Computed values

monoclinic Li2 Nb3 O3 (space group Cm)
functional: r2SCAN
density: 6.33 g/cm³
energy above competing phases: 54 meV/atom
cohesive energy: 5.80 eV/atom
states at Fermi level: 0.29 per eV per atom

rhombohedral Cs4 Hg1 P2 (space group R-3m)
functional: r²SCAN+rVV10
density: 4.31 g/cm³
energy above competing phases: -58 meV/atom
cohesive energy: 2.06 eV/atom

triclinic P1 Sb1 V1 (space group P1)
functional: r²SCAN+rVV10
density: 5.92 g/cm³
energy above competing phases: 50 meV/atom
cohesive energy: 4.33 eV/atom
states at Fermi level: 0.17 per eV per atom

Si5B24 (space group P1)
functional: r²SCAN+rVV10
density: 2.35 g/cm³
cohesive energy: 5.99 eV/atom

rhombohedral As2 Se1 Y2 Zn1 (space group R-3m)
functional: r²SCAN+rVV10
density: 5.37 g/cm³
energy above competing phases: 97 meV/atom
cohesive energy: 4.60 eV/atom

monoclinic Re2 Si1 (space group C2/m)
functional: r2SCAN
density: 16.10 g/cm³
energy above competing phases: -33 meV/atom
cohesive energy: 6.84 eV/atom
states at Fermi level: 0.48 per eV per atom

tetragonal Cu2 Nd2 O5 (space group P4_2/m)
functional: r²SCAN+U
density: 7.03 g/cm³
energy above competing phases: 20 meV/atom

hexagonal Ru1 S3 Ti1 (space group P6_322)
functional: r²SCAN+rVV10
density: 5.07 g/cm³
energy above competing phases: 132 meV/atom
cohesive energy: 5.20 eV/atom
states at Fermi level: 0.46 per eV per atom

orthorhombic Al3 B1 N4 (space group Pmn2_1)
functional: r2SCAN
density: 3.35 g/cm³
cohesive energy: 5.91 eV/atom

Ag5H2F12 (space group P21/c)
functional: r2SCAN
density: 5.27 g/cm³
energy above competing phases: 12 meV/atom
cohesive energy: 2.94 eV/atom

Ni2Cu3Au4 (space group I4/mmm)
functional: r2SCAN
density: 14.45 g/cm³
energy above competing phases: 46 meV/atom
cohesive energy: 3.85 eV/atom
states at Fermi level: 0.52 per eV per atom

orthorhombic F2 Kr1 (space group P2_12_12_1)
functional: r²SCAN+rVV10
density: 3.45 g/cm³
energy above competing phases: 42 meV/atom
cohesive energy: 0.70 eV/atom
experimental value: F2 Kr1 (solid): density = 3.24 g/cm³

monoclinic O3 Te1 (space group C2)
functional: r2SCAN
density: 5.66 g/cm³
energy above competing phases: 302 meV/atom
cohesive energy: 3.33 eV/atom
experimental value: O3 Te1 (R-3c): density = 5.07 g/cm³

LaYHfO5 (space group Pbca), no spin
functional: r²SCAN+rVV10
density: 7.08 g/cm³
cohesive energy: 7.55 eV/atom

tetragonal Cd3 P2 S2 Sn1 (space group P-4m2)
functional: r²SCAN+rVV10
density: 4.81 g/cm³
energy above competing phases: 16 meV/atom
cohesive energy: 3.05 eV/atom

tetragonal C1 O4 Ta1 (space group I4_1/a)
functional: r²SCAN+rVV10
density: 5.19 g/cm³
energy above competing phases: 94 meV/atom
cohesive energy: 6.83 eV/atom

trigonal Cu4 Hf1 O4 (space group P-3m1)
functional: r2SCAN
density: 7.00 g/cm³
energy above competing phases: 309 meV/atom
cohesive energy: 5.00 eV/atom
states at Fermi level: 0.42 per eV per atom

monoclinic Fe1 O6 Sn1 Ti1 (space group P2)
functional: r²SCAN+U+rVV10
density: 5.07 g/cm³
energy above competing phases: 74 meV/atom

tetragonal Li2 S2 Zn1 (space group P-4m2), non-spin-polarized
functional: r2SCAN
density: 2.81 g/cm³
cohesive energy: 3.30 eV/atom

monoclinic Hf1 N3 Ni1 Y1 (space group C2/m), non-spin-polarized
functional: r2SCAN
density: 8.93 g/cm³
cohesive energy: 6.27 eV/atom
states at Fermi level: 0.138 per eV per atom

tetragonal Be1 Co1 Cu1 (space group P4/mmm)
functional: PBEsol
density: 7.64 g/cm³
energy above competing phases: 162 meV/atom
states at Fermi level: 0.86 per eV per atom

orthorhombic Fe1 N2 Sn1 (space group Pna2_1)
functional: r2SCAN
density: 6.20 g/cm³
energy above competing phases: 223 meV/atom
cohesive energy: 4.23 eV/atom
states at Fermi level: 0.28 per eV per atom

orthorhombic As4 Ba2 Nb2 Sr1 (space group Pmn2_1)
functional: r2SCAN
density: 5.44 g/cm³
cohesive energy: 4.37 eV/atom
states at Fermi level: 0.544 per eV per atom

CTeO5 (space group P-1)
functional: r²SCAN+rVV10
density: 4.15 g/cm³